Within r2SCAN meta-GGA, a hydroxyl's H at an O vacancy holding two H (charge +2) in a-InGaO (In:Ga = 1:2) (remark: such values missed their lab check, which had only other elements; a learned potential made the glass; some sites aren't minima in HSE06; some sites include a lasting rearrangement of the glass) is found to have a ²H C_Q magnitude (mean of 8 sites) of 0.245 MHz, a minimum magnitude of the ²H quadrupolar coupling constant C_Q over 8 sites of 0.189 MHz, a highest absolute value of C_Q(²H) across 8 sites of 0.283 MHz and a 1σ scatter of absolute ²H C_Q values over 8 sites of 0.034 MHz.
A hydroxyl's H at interstitial H (charge -1; with two electrons trapped on metals) in InGaZnO4 in a low-density amorphous state at 5.24 g/cm³ was studied in HSE06 on r2SCAN geometries (remark: such values missed their lab check, which had only other elements; a learned potential made the glass; some sites may ionize in a larger cell; some sites aren't minima in HSE06; most sites include a lasting rearrangement of the glass; most sites are probably less stable than at charge +1), where its ²H C_Q magnitude (mean of 34 sites) equals 0.267 MHz, its minimum magnitude of the ²H quadrupolar coupling constant C_Q over 34 sites equals 0.168 MHz, its highest absolute value of C_Q(²H) across 34 sites equals 0.319 MHz and its 1σ scatter of absolute ²H C_Q values over 34 sites equals 0.042 MHz.
A hydroxyl's H at interstitial H (charge -1; with two electrons trapped on metals) in amorphous oxide with a metal composition of In:Ga:Zn = 1:3:6 was studied in LAK on r2SCAN geometries (remark: such values missed their lab check, which had only other elements; a learned potential made the glass; some sites may ionize in a larger cell; some sites include a lasting rearrangement of the glass; most sites are probably less stable than at charge +1), where its ²H C_Q magnitude (mean of 32 sites) equals 0.243 MHz, its minimum magnitude of the ²H quadrupolar coupling constant C_Q over 32 sites equals 0.182 MHz, its highest absolute value of C_Q(²H) across 32 sites equals 0.303 MHz, its 1σ scatter of absolute ²H C_Q values over 32 sites equals 0.036 MHz, its ²H nuclear quadrupole coupling constant C_Q for H on O coordinated to 1 Ga and 1 Zn (mean absolute value, 7 sites) equals 0.257 MHz and its ²H nuclear quadrupole coupling constant C_Q for H on O coordinated to 1 Ga and 2 Zn (mean absolute value, 9 sites) equals 0.239 MHz.
Within HSE06 on r2SCAN geometries, a hydroxyl's H at interstitial H (charge +1) in amorphous In-Ga oxide (In:Ga = 2:1) (remark: such values missed their lab check, which had only other elements; a learned potential made the glass; some sites include a lasting rearrangement of the glass) is found to have a ²H C_Q magnitude (mean of 33 sites) of 0.226 MHz, a minimum magnitude of the ²H quadrupolar coupling constant C_Q over 33 sites of 0.142 MHz, a highest absolute value of C_Q(²H) across 33 sites of 0.291 MHz, a 1σ scatter of absolute ²H C_Q values over 33 sites of 0.045 MHz, a ⟨abs(C_Q)⟩ of ²H over 7 sites whose O is bonded to 2 In of 0.267 MHz and a ²H nuclear quadrupole coupling constant C_Q for H on O coordinated to 2 In and 1 Ga (mean absolute value, 4 sites) of 0.255 MHz.
An H on metal at an O vacancy holding one H (charge -1; with two electrons trapped on metals) in amorphous oxide with a metal composition of In:Ga:Zn = 5:1:6 was studied in LAK on r2SCAN geometries (remark: such values missed their lab check, which had only other elements; a learned potential made the glass; most sites may ionize in a larger cell; some sites aren't minima in HSE06; some sites include a lasting rearrangement of the glass; most sites are probably less stable than at charge +1), where its ²H C_Q magnitude (mean of 28 sites) equals 0.062 MHz, its minimum magnitude of the ²H quadrupolar coupling constant C_Q over 28 sites equals 0.038 MHz, its highest absolute value of C_Q(²H) across 28 sites equals 0.098 MHz, its 1σ scatter of absolute ²H C_Q values over 28 sites equals 0.017 MHz, its mean absolute value of C_Q(H-2) over the 3 sites bonded to 2 In equals 0.055 MHz and its ⟨abs(C_Q)⟩ of ²H over 3 sites bonded to 1 In and 1 Ga equals 0.073 MHz.
A hydroxyl's H at interstitial H (charge -1; with two electrons trapped on metals) in amorphous oxide with a metal composition of In:Ga:Zn = 1:4:1 was studied in r2SCAN meta-GGA (remark: such values missed their lab check, which had only other elements; a learned potential made the glass; some sites may ionize in a larger cell; some sites aren't minima in HSE06; most sites include a lasting rearrangement of the glass; most sites are probably less stable than at charge +1), where its ²H C_Q magnitude (mean of 34 sites) equals 0.237 MHz, its minimum magnitude of the ²H quadrupolar coupling constant C_Q over 34 sites equals 0.089 MHz, its highest absolute value of C_Q(²H) across 34 sites equals 0.314 MHz, its 1σ scatter of absolute ²H C_Q values over 34 sites equals 0.054 MHz, its ⟨abs(C_Q)⟩ of ²H over 7 sites whose O is bonded to 2 Ga equals 0.221 MHz and its ²H nuclear quadrupole coupling constant C_Q for H on O coordinated to 1 In and 1 Ga (mean absolute value, 7 sites) equals 0.251 MHz.
Within HSE06 on r2SCAN geometries, an H on metal at interstitial H (charge -1) in amorphous oxide with a metal composition of In:Ga:Zn = 2:1:3 (remark: such values missed their lab check, which had only other elements; a learned potential made the glass; some sites aren't minima in HSE06; some sites include a lasting rearrangement of the glass; most sites probably have a lower form) is found to have a ²H C_Q magnitude (mean of 28 sites) of 0.064 MHz, a minimum magnitude of the ²H quadrupolar coupling constant C_Q over 28 sites of 0.027 MHz, a highest absolute value of C_Q(²H) across 28 sites of 0.095 MHz, a 1σ scatter of absolute ²H C_Q values over 28 sites of 0.018 MHz, a ⟨abs(C_Q)⟩ of ²H over 3 sites bonded to 1 Ga and 1 Zn of 0.071 MHz and a mean absolute value of C_Q(H-2) over the 4 sites bonded to 1 In of 0.051 MHz.
Within r2SCAN meta-GGA, an H on metal at interstitial H (charge -1) in a-GaZnO (Ga:Zn = 5:1) (remark: such values missed their lab check, which had only other elements; a learned potential made the glass; some sites include a lasting rearrangement of the glass; most sites probably have a lower form) is found to have a ⟨abs(C_Q)⟩ of ²H over 13 sites bonded to 1 Ga and 1 Zn of 0.071 MHz.
An H on metal at an O vacancy holding one H (charge -1; with two electrons trapped on metals) in a-GaZnO (Ga:Zn = 1:2) was studied in LAK on r2SCAN geometries (remark: such values missed their lab check, which had only other elements; a learned potential made the glass; some sites may ionize in a larger cell; some sites include a lasting rearrangement of the glass; most sites are probably less stable than at charge +1), where its ²H C_Q magnitude (mean of 23 sites) equals 0.069 MHz, its minimum magnitude of the ²H quadrupolar coupling constant C_Q over 23 sites equals 0.029 MHz, its highest absolute value of C_Q(²H) across 23 sites equals 0.092 MHz, its 1σ scatter of absolute ²H C_Q values over 23 sites equals 0.015 MHz, its mean absolute value of C_Q(H-2) over the 5 sites bonded to 1 Ga equals 0.080 MHz and its ⟨abs(C_Q)⟩ of ²H over 5 sites bonded to 1 Ga and 1 Zn equals 0.080 MHz.
An H on metal at an O vacancy holding one H (charge +1) in amorphous oxide with a metal composition of In:Ga:Zn = 3:2:1 was studied in r2SCAN meta-GGA (remark: such values missed their lab check, which had only other elements; a learned potential made the glass; some sites include a lasting rearrangement of the glass), where its ⟨abs(C_Q)⟩ of ²H over 6 sites bonded to 1 In and 1 Ga equals 0.062 MHz.